First-principles data

According to DFT-r2SCAN, the C-C pair (CSi–CSi) in 3C-silicon carbide (3C polytype, charge +2, Cs symmetry, local vibrational mode: the 2nd highest of 6) (remark: the structure may be metastable in r2SCAN; may lie within the host's longitudinal optical band) has a share of the mode's kinetic energy (on the defect's C with the longer distance to its nearest C) of 0.54, a share of the mode's kinetic energy (on a C 1.53 Å from the defect's C, the highest in share of 3 such) of 0.17, a share of the mode's kinetic energy (on a C 1.53 Å from the defect's C, the 2nd highest in share of 3 such) of 0.09, a share of the mode's kinetic energy (on a C 1.53 Å from the defect's C, the 3rd highest in share of 3 such) of 0.08 and an angle of the motion from a ⟨111⟩ direction (for the defect's C with the longer distance to its nearest C) of 20 degrees.

According to DFT-r2SCAN, the Zn-Si pair (ZnGa–SiGa) in gallium arsenide (GaAs) (charge 0, Cs symmetry, local vibrational mode: the 3rd highest of 3) has a share of the mode's kinetic energy (on the defect's Si) of 0.81, a share of the mode's kinetic energy (on an As 2.40 Å from the defect's Si, the higher in share of 2 such) of 0.08, a share of the mode's kinetic energy (on an As 2.40 Å from the defect's Si, the lower in share of 2 such) of 0.07 and an angle of the motion from a ⟨110⟩ direction (for the defect's Si) of 1 degrees.

According to DFT-r2SCAN, the P-Mg pair (PIn–MgIn) in indium phosphide (InP) (charge 0, C1 symmetry, local vibrational mode: the 5th highest of 12 found about its light atoms, mostly of atoms other than the defect's P and Mg, in a phonon gap) (remark: further local modes may be missing) has a share of the mode's kinetic energy (on a P 2.25 Å from the defect's P) of 0.30, a share of the mode's kinetic energy (on a P 2.31 Å from the defect's P) of 0.25, a share of the mode's kinetic energy (on a P 2.30 Å from the defect's P) of 0.13, a share of the mode's kinetic energy (on the defect's Mg) of 0.04, a share of the mode's kinetic energy (on a P 2.55 Å from the defect's Mg) of 0.03 and a share of the mode's kinetic energy (on a P 2.51 Å from the defect's Mg, the higher in share of 2 such) of 0.03.

At the DFT-r2SCAN level, the vacancy-Si pair (VO–SiY) in cubic yttrium oxide (Ia3̄, no. 206) (charge +3, C1 symmetry, local vibrational mode: the highest of 4) shows a share of the mode's kinetic energy (on the defect's Si) of 0.45, a share of the mode's kinetic energy (on an O 1.67 Å from the defect's Si, the higher in share of 2 such) of 0.29, a share of the mode's kinetic energy (on an O 1.67 Å from the defect's Si, the lower in share of 2 such) of 0.21 and an angle of the motion from a ⟨110⟩ direction (for the defect's Si) of 1 degrees.

At the DFT-r2SCAN level, the Hf-Al pair (HfLa–AlLa) in hexagonal lanthanum oxide (charge -1, C1 symmetry, local vibrational mode: the 4th highest of 4 found about its light atoms, mainly a stretch of O-Al) shows a share of the mode's kinetic energy (on an O 1.83 Å from the defect's Al) of 0.45, a share of the mode's kinetic energy (on the defect's Al) of 0.35, a share of the mode's kinetic energy (on an O 1.79 Å from the defect's Al) of 0.03, a share of the mode's kinetic energy (on an O 1.78 Å from the defect's Al) of 0.03, a share of the mode's kinetic energy (on an O 1.77 Å from the defect's Al) of 0.03 and an angle of the motion from the c axis (for the defect's Al) of 2 degrees.

According to DFT-r2SCAN, the O-Mo pair (Oᵢ–Mo_In) in bixbyite indium oxide (Ia3̄, no. 206) (charge 0, C1 symmetry, local vibrational mode: the 5th highest of 6, mostly of atoms other than the defect's O, in a phonon gap) has a share of the mode's kinetic energy (on an O 2.65 Å from the defect's O) of 0.14, a share of the mode's kinetic energy (on a Mo 1.82 Å from the defect's O) of 0.06 and a share of the mode's kinetic energy (on an O 2.31 Å from the defect's O) of 0.04.

According to DFT-r2SCAN, the H-W pair (Hᵢ–W_Hf) in HZO (HfZrO₄) (Pc, no. 7) (polar orthorhombic phase, Hf and Zr in alternate (001) planes, charge -2, C1 symmetry, local vibrational mode: the 2nd highest of 3) has a share of the mode's kinetic energy (on the defect's H) of 0.96.

At the DFT-r2SCAN level, the H-N pair (Hᵢ–N_O) in tetragonal rutile tin dioxide (charge 0, Cs symmetry, local vibrational mode: the 2nd highest of 4, a bend or wag of H across its bond to N) shows a share of the mode's kinetic energy (on the defect's H) of 0.95, a share of the mode's kinetic energy (on the defect's N) of 0.04 and an angle of the motion from the c axis (for the defect's H) of 90 degrees.

At the DFT-r2SCAN level, the H-Ta pair (Hᵢ–Ta_Zr) in monoclinic zirconia (P2₁/c, no. 14) (charge -1, C1 symmetry, local vibrational mode: the 2nd highest of 3) shows a share of the mode's kinetic energy (on the defect's H) of 0.95 and a share of the mode's kinetic energy (on an O 2.15 Å from the defect's H) of 0.03.

At the DFT-r2SCAN level, Cl on S's site next to interstitial H in 2H-WS2 (P63/mmc) (2H polytype, at the measured lattice, charge 0, Cs symmetry, local vibrational mode: the 4th highest of 6, mostly of atoms other than the defect's H, in a phonon gap) shows a share of the mode's kinetic energy (on a Cl 1.85 Å from the defect's H) of 0.80 and a share of the mode's kinetic energy (on a W 1.62 Å from the defect's H) of 0.06.

At the DFT-r2SCAN level, the H-vacancy pair (Hᵢ–V_Ge) in hexagonal germanium dioxide (charge -1, C1 symmetry, local vibrational mode: the 4th highest of 5, in a phonon gap) shows a share of the mode's kinetic energy (on the defect's O) of 0.62, a share of the mode's kinetic energy (on an O 1.47 Å from the defect's O) of 0.20, a share of the mode's kinetic energy (on a Ge 1.81 Å from the defect's O) of 0.10 and an angle of the motion from the c axis (for the defect's O) of 60 degrees.

At the DFT-r2SCAN level, the vacancy-O pair (VF–OF) in fluorite calcium fluoride (charge -1, C2v symmetry, local vibrational mode: the 3rd highest of 3) (remark: may lie within the host's longitudinal optical band) shows a share of the mode's kinetic energy (on the defect's O) of 0.50, a share of the mode's kinetic energy (on a Ca 2.21 Å from the defect's O, the higher in share of 2 such) of 0.04, a share of the mode's kinetic energy (on a Ca 2.21 Å from the defect's O, the lower in share of 2 such) of 0.04 and an angle of the motion from a ⟨100⟩ direction (for the defect's O) of 1 degrees.

According to DFT-r2SCAN, the C-C pair (CAl–CAl) in alpha-alumina (R3̄c, no. 167) (charge -2, Ci symmetry, local vibrational mode: the 5th highest of 5) has a share of the mode's kinetic energy (on an O 1.42 Å from the defect's C, the higher in share of 2 such) of 0.03 and a share of the mode's kinetic energy (on an O 1.42 Å from the defect's C, the lower in share of 2 such) of 0.03.

According to DFT-r2SCAN, O on Se's site next to a vacancy of Se in 2H-WSe2 (P63/mmc) (2H polytype, at the measured lattice, charge 0, C3v symmetry, local vibrational mode: the 2nd highest of 2, 2-fold degenerate) has a share of the mode's kinetic energy (on the defect's O) of 0.95.

According to DFT-r2SCAN, the Mg-Fe pair (MgGa–FeGa) in gallium nitride (GaN) (charge 0, Cs symmetry, local vibrational mode: the 3rd highest of 3, in a phonon gap) has a share of the mode's kinetic energy (on the defect's Mg) of 0.35, a share of the mode's kinetic energy (on a nearby Ga) of 0.09, a share of the mode's kinetic energy (on an N 2.04 Å from the defect's Mg) of 0.03 and an angle of the motion from the c axis (for the defect's Mg) of 27 degrees.

At the DFT-r2SCAN level, Cl on O's site next to interstitial H in Cu2O (Pn-3m) (charge -2, C1 symmetry, local vibrational mode: the 2nd highest of 3, mainly a stretch of Cu-H) (remark: the structure may be metastable in r2SCAN) shows a share of the mode's kinetic energy (on the defect's H) of 0.98 and an angle of the motion from a ⟨111⟩ direction (for the defect's H) of 1 degrees.

At the DFT-r2SCAN level, the N-Mg pair (NO–MgHf) in hafnium oxide (HfO₂) (Pca2₁, no. 29) (charge +3, at a 3-fold site of O, C1 symmetry, local vibrational mode: the 2nd highest of 3, an asymmetric O-N-O stretch) shows a share of the mode's kinetic energy (on the defect's N) of 0.62, a share of the mode's kinetic energy (on an O 1.26 Å from the defect's N) of 0.19 and a share of the mode's kinetic energy (on an O 1.27 Å from the defect's N) of 0.18.

At the DFT-r2SCAN level, the N-Al pair (NO–AlSi) in zircon-type ZrSiO₄ (charge +3, C1 symmetry, local vibrational mode: the only one, mainly a stretch of O-N) shows a share of the mode's kinetic energy (on the defect's N) of 0.54, a share of the mode's kinetic energy (on an O 1.16 Å from the defect's N) of 0.46 and an angle of the motion from the c axis (for the defect's N) of 36 degrees.

At the DFT-r2SCAN level, interstitial H next to interstitial H in zinc-blende CdTe (F-43m) (charge 0, D2d symmetry, local vibrational mode: the 4th highest of 5, a hindered rotation of H2, far from harmonic, degenerate) shows a share of the mode's kinetic energy (on one of the defect's two H) of 0.69, a share of the mode's kinetic energy (on the other of the defect's two H) of 0.21 and an angle of the motion from a ⟨110⟩ direction (for one of the defect's two H) of 3 degrees.

According to DFT-r2SCAN, interstitial Na (Naᵢ) in silicon (Si) (charge +1, Td symmetry, local vibrational mode: the only one, mostly of atoms other than the defect's Na, 3-fold degenerate) (remark: may depend on the cell's size and k-points) has a share of the mode's kinetic energy (on the defect's Na) of 0.05, a share of the mode's kinetic energy (on a nearby Si, the 3rd highest in share of 4 such) of 0.04 and a share of the mode's kinetic energy (on a nearby Si, the 4th highest in share of 4 such) of 0.04.

According to DFT-r2SCAN, the vacancy-N pair (VSe–NSe) in zinc selenide (ZnSe) (charge -1, Cs symmetry, local vibrational mode: the highest of 4, mainly a stretch of Zn-N) (remark: the structure may be metastable in r2SCAN) has a share of the mode's kinetic energy (on the defect's N) of 0.91, a share of the mode's kinetic energy (on a Zn 1.92 Å from the defect's N) of 0.07 and an angle of the motion from a ⟨100⟩ direction (for the defect's N) of 24 degrees.

At the DFT-r2SCAN level, the N-Si pair (Nᵢ–Si_Al) in aluminum nitride (AlN) (charge 0, Cs symmetry, local vibrational mode: the 2nd highest of 2) (remark: may lie within the host's longitudinal optical band) shows a share of the mode's kinetic energy (on an N 1.48 Å from the defect's N) of 0.32, a share of the mode's kinetic energy (on the defect's N) of 0.23, a share of the mode's kinetic energy (on the defect's Si) of 0.15 and an angle of the motion from the c axis (for the defect's N) of 39 degrees.

According to DFT-r2SCAN, Ag on Zn's site next to S on O's site in wurtzite ZnO (P63mc) (charge 0, nearly C3v symmetry, local vibrational mode: the 3rd highest of 3, in a phonon gap) has a share of the mode's kinetic energy (on the defect's S) of 0.73, a share of the mode's kinetic energy (on a Zn 2.26 Å from the defect's S, the highest in share of 3 such) of 0.13, a share of the mode's kinetic energy (on a Zn 2.26 Å from the defect's S, the 2nd highest in share of 3 such) of 0.05, a share of the mode's kinetic energy (on a Zn 2.26 Å from the defect's S, the 3rd highest in share of 3 such) of 0.04 and an angle of the motion from the c axis (for the defect's S) of 83 degrees.

At the DFT-r2SCAN level, the Sn-Al pair (SnSi–AlSi) in α-quartz silica (P3₂21, no. 154) (charge 0, C1 symmetry, local vibrational mode: the only one, mostly of atoms other than the defect's Al, in a phonon gap) shows a share of the mode's kinetic energy (on an O 1.74 Å from the defect's Al) of 0.64, a share of the mode's kinetic energy (on a nearby Si) of 0.19 and a share of the mode's kinetic energy (on the defect's Al) of 0.07.

At the DFT-r2SCAN level, the Sc-B pair (ScMg–BMg) in magnesium oxide (MgO) (charge +1, Cs symmetry, local vibrational mode: the 2nd highest of 3) shows a share of the mode's kinetic energy (on the defect's B) of 0.57, a share of the mode's kinetic energy (on an O 1.54 Å from the defect's B, the higher in share of 2 such) of 0.09, a share of the mode's kinetic energy (on an O 1.54 Å from the defect's B, the lower in share of 2 such) of 0.05, a share of the mode's kinetic energy (on an O 1.55 Å from the defect's B) of 0.04, a share of the mode's kinetic energy (on a Mg 2.54 Å from the defect's B) of 0.02 and an angle of the motion from a ⟨110⟩ direction (for the defect's B) of 11 degrees.

According to DFT-r2SCAN, the O-B pair (Oᵢ–B_Ge) in germanium (Ge) (at the measured lattice, charge -1, C1 but nearly Cs symmetry, local vibrational mode: the 4th highest of 5, an asymmetric Ge-B-Ge stretch) has a share of the mode's kinetic energy (on the defect's B) of 0.92, a share of the mode's kinetic energy (on a Ge 2.18 Å from the defect's B, the higher in share of 2 such) of 0.03, a share of the mode's kinetic energy (on a Ge 2.18 Å from the defect's B, the lower in share of 2 such) of 0.03 and an angle of the motion from a ⟨110⟩ direction (for the defect's B) of 1 degrees.

According to DFT-r2SCAN, a P-for-Te substitution (PTe) in zinc telluride (ZnTe) (charge -1, Td symmetry, local vibrational mode: the 2nd highest of 2, mostly of atoms other than the defect's P) (remark: may lie within the host's longitudinal optical band) has a share of the mode's kinetic energy (on a Zn 2.33 Å from the defect's P, the highest in share of 4 such) of 0.20, a share of the mode's kinetic energy (on a Zn 2.33 Å from the defect's P, the 2nd highest in share of 4 such) of 0.19, a share of the mode's kinetic energy (on a Zn 2.33 Å from the defect's P, the 3rd highest in share of 4 such) of 0.19 and a share of the mode's kinetic energy (on a Zn 2.33 Å from the defect's P, the 4th highest in share of 4 such) of 0.19.

At the DFT-r2SCAN level, the Si-C pair (SiGa–CO) in monoclinic gallium oxide (charge 0, at a 3-fold site of O and a 4-fold site of Ga, C1 symmetry, local vibrational mode: the highest of 4, shared by the defect's C and Si) shows a share of the mode's kinetic energy (on the defect's C) of 0.76 and a share of the mode's kinetic energy (on the defect's Si) of 0.22.

According to DFT-r2SCAN, the vacancy-B pair (VO–BSi) in hafnium silicate (HfSiO₄) (I4₁/amd, no. 141) (charge +1, Cs symmetry, local vibrational mode: the 2nd highest of 3) (remark: may lie within the host's longitudinal optical band) has a share of the mode's kinetic energy (on the defect's B) of 0.59, a share of the mode's kinetic energy (on an O 1.39 Å from the defect's B, the higher in share of 2 such) of 0.13, a share of the mode's kinetic energy (on an O 1.39 Å from the defect's B, the lower in share of 2 such) of 0.13 and an angle of the motion from the c axis (for the defect's B) of 90 degrees.

At the DFT-r2SCAN level, N on P's site next to a vacancy of Ga in zinc-blende GaP (F-43m) (charge -1, C3v symmetry, local vibrational mode: the highest of 2, 2-fold degenerate) (remark: the cell may be too small) shows a share of the mode's kinetic energy (on the defect's N) of 0.92, a share of the mode's kinetic energy (on a Ga 1.93 Å from the defect's N, the highest in share of 3 such) of 0.03, a share of the mode's kinetic energy (on a Ga 1.93 Å from the defect's N, the 2nd highest in share of 3 such) of 0.03 and a share of the mode's kinetic energy (on a Ga 1.93 Å from the defect's N, the 3rd highest in share of 3 such) of 0.03.

At the DFT-r2SCAN level, the H-H pair (Hᵢ–Hᵢ) in rhombohedral perovskite lanthanum aluminate (charge 0, Ci symmetry, local vibrational mode: the 5th highest of 5, mainly a rattling of the whole H2 molecule) shows a share of the mode's kinetic energy (on one of the defect's two H) of 0.34, a share of the mode's kinetic energy (on the other of the defect's two H) of 0.34 and an angle of the motion from the c axis (for the other of the defect's two H) of 54 degrees.